DFT results

r²SCAN+rVV10 run on monoclinic NpNa₂O₂Br₄ (No. 12) finished: Np-projected spin moment magnitude from a calculation with spin-orbit coupling = 0.75 μ_B
r²SCAN+rVV10 run on trigonal Ca₉Sb₃N₂ (No. 164) finished: average interband ε₂ between 800 and 2500 nm = 5.4
r²SCAN+rVV10 run on monoclinic NbAt₄ (No. 12) finished: average Bader charge of Nb = 1.36 e, average Bader charge of At = -0.34 e
r²SCAN run on trigonal NbTaMgO₆ (No. 163) finished: energy separation ΔE to the next valence band = 0.00 eV